DFT results

At the r²SCAN+rVV10 level, ruthenium adatom on a free-standing trigonal-prismatic (2H) MoTe2 monolayer (remark: the same atoms are lower as another defect; such values missed their lab check) shows a transition level above valence band (+1/0) of 0.17 eV, a transition level below conduction band (+1/0) of 1.00 eV, a transition level relative to the vacuum level (+1/0) of -4.90 eV, a transition level above valence band (0/-1) of 1.08 eV, a transition level below conduction band (0/-1) of 0.10 eV and a transition level relative to the vacuum level (0/-1) of -4.00 eV.
According to ωB97M-V/SMD//B3LYP-D4 with no outer waters, Si(H2SiO4)(OH)3⁻ (aq) (tetrahedral, singlet, ligand bound by 1 O, protonated at O ×2; ligand, in any protonation state: silicate) has a Wiberg bond order from Si to the ligand's O of 0.73, a lowest Wiberg bond order from Si to hydroxide of 0.74 and a highest Wiberg bond order from Si to hydroxide of 0.77.
According to scalar-relativistic r²SCAN, the isolated neutral Cs–Ta diatomic system (lowest electronic state found) has a highest occupied orbital energy (1.5 Å apart) of -3.98 eV, a highest occupied orbital energy (1.6 Å apart) of -3.91 eV, a highest occupied orbital energy (1.8 Å apart) of -3.29 eV, a highest occupied orbital energy (2 Å apart) of -3.02 eV, a highest occupied orbital energy (2.2 Å apart) of -2.67 eV and a highest occupied orbital energy (2.4 Å apart) of -2.69 eV.
According to r²SCAN with HSE06 band edges, Bi replacing Si in zinc-blende GeSi (in the growth that favours it most, with chemical potentials relative to the elements of 0 eV for Bi and 0 eV for Si) (remark: not checked against measurements) has a formation energy with Fermi level at valence band top (charge +1) of 0.78 eV, a formation energy with Fermi level at valence band top (charge -1) of 2.94 eV and a formation energy with Fermi level in mid gap of 1.32 eV.